DFT results

1. wurtzite CdSe in P6₃mc, no. 186, (0001)-plane biaxial strain: +1.5%, cell clamped out of plane: vdW-DF-C09 lowest optical phonon at the zone centre (negative if imaginary) 26.71 cm⁻¹
2. NiAs-type MoN in P63/mmc, -1.5% uniaxial strain along [1-100]: PBE lowest optical phonon at the zone centre (negative if imaginary) 145.9 cm⁻¹
3. cubic ZrO₂, at 6 GPa: rigid-ion Morse (force field) lowest optical phonon at the zone centre (negative if imaginary) 461.0 cm⁻¹
4. CuAu-type In₀.₅Ga₀.₅As: SCAN lowest optical phonon at the zone centre (negative if imaginary) 60.81 cm⁻¹
5. InGaO₃ (indium gallium oxide) in R3̄, no. 148, -1% (0001) biaxial strain: PBE lowest optical phonon at the zone centre (negative if imaginary) 125.7 cm⁻¹
6. TiTaAl2 in P4/mmm: PET-OMat-S (machine-learned potential) lowest optical phonon at the zone centre (negative if imaginary) 128.0 cm⁻¹
7. Cu-Bi compound CuBi in P6₃/mmc, no. 194: PBEsol lowest optical phonon at the zone centre (negative if imaginary) 63.13 cm⁻¹
8. alpha-Zr in P6₃/mmc, no. 194: PET-OMat-S (machine-learned potential) lowest optical phonon at the zone centre (negative if imaginary) 57.76 cm⁻¹
9. BP, 2D sheet: PBE lowest optical phonon at the zone centre (negative if imaginary) 299.3 cm⁻¹
10. CsAuTe in Pmma, -2.4% biaxial strain in the (001) plane: PBEsol lowest optical phonon at the zone centre (negative if imaginary) 37.33 cm⁻¹
11. YSc₅N₆ (yttrium scandium nitride) in P3̄m1, no. 164: PET-OMAD-S (machine-learned potential) lowest optical phonon at the zone centre (negative if imaginary) 103.3 cm⁻¹
12. β-tin Si: PBE lowest optical phonon at the zone centre (negative if imaginary) 142.9 cm⁻¹